Computed values

| Crystal | Symmetry | Case | Functional | Result |
|---|---|---|---|---|
| orthorhombic Ru5 Ta2 V1 | Pbam | substitutional Ti on the vanadium site (Ti_{V}), 1 of 4 replaced | TASK | density of states within about 0.4 eV of the Fermi level 0.493 states/eV per atom |
| tetragonal Fe1 Ge1 Hf1(001) surface | I4/mmm | 19.7 Å slab | PBEsol | net magnetic moment 0.32 μB per atom |